Computed values

When the etch step (*O)3SiBr + HCl(g) → (*O)2SiBrCl + *OH (HCl breaking the Si-O back bond) on OH-terminated SiO<sub>2</sub>(101) (α-cristobalite, single silanols, 4.9 OH nm⁻²) (1.63 nm² cell) is calculated with transition-state theory on HSE06-D3(BJ)//r²SCAN+rVV10 with a ωB97M-V cluster correction (remark: r2SCAN+rVV10 missed its lab check on barriers), the log10 of the elementary-step rate constant in s⁻¹ from the adsorbed state at T = 25 °C is -21.2, the log10 of the elementary-step rate constant in s⁻¹ from the adsorbed state at T = 250 °C is -7.0 and the log10 of the elementary-step rate constant in s⁻¹ from the adsorbed state at T = 600 °C is 0.6.